In-Ga-O in the amorphous phase (In:Ga at. ratio 1:2), O atom (bonded to 3 Ga; 3.91 Å from the defect) at interstitial H (charge -1; as a hydroxyl; nearest metals Ga at 2.4 Å, In at 2.7 Å, Ga at 2.8 Å, Ga at 3.1 Å and Ga at 3.2 Å) by LAK on r2SCAN geometries (remark: such values missed their lab check; a learned potential made the glass; metals trap two of the electrons, and in HSE06 such forms are almost never as stable as charge +1; includes a lasting rearrangement of the glass) -> C_Q(¹⁷O) 6.28 MHz